Computed values

compound; symmetry; system; method; E_vac − EF [eV]
AuIn3; -; (100) thin film, about 10 Å thick; DFT-HSE06; 3.97
HfSe5; Cmcm, #63; nanosheet, 1 layer; SCAN; 5.09